| Crystal | Space group | Case | Functional | Result |
|---|---|---|---|---|
| Y6TeO12 | R-3 | at 600 K | r2SCAN | lattice thermal conductivity κ_L of an individual 100 nm crystallite along the a axis 2.5 W/(m K); b-axis lattice thermal conductivity of a single 100 nm grain 2.5 W/(m K); phonon thermal conductivity in the c direction inside one 100 nm grain 3.0 W/(m K) |
| Ni3Ag2F8 | C2/m | - | HSE06 | optical dielectric constant 2.43; refractive index 1.56; Δn 0.013; normal-incidence reflectivity from ε_∞ 0.048; electronic polarizability 13.6 Å³ per formula unit |